Computed values

crystal	space group	system	theory	result
zircon (ZrSiO4)	-	P–Y defect pair (P_Si–Y_Zr)	DFT-HSE06	pairing energy for (P_Si-Y_Zr)^1+ formed from P_Si^1+ + Y_Zr^0 (isolated defects minus complex) 0.20 eV; pairing energy for (P_Si-Y_Zr)^0 formed from P_Si^1+ + Y_Zr^1- (isolated defects minus complex) 0.45 eV; pairing energy for (P_Si-Y_Zr)^2- formed from P_Si^1- + Y_Zr^1- (isolated defects minus complex) -0.03 eV
monoclinic SrAlNbO5 (10-2)	C2/c, No. 15	terminated by 2 O, with SrAlNbO beneath	DFT-r2SCAN	surface energy 1.16 J/m^2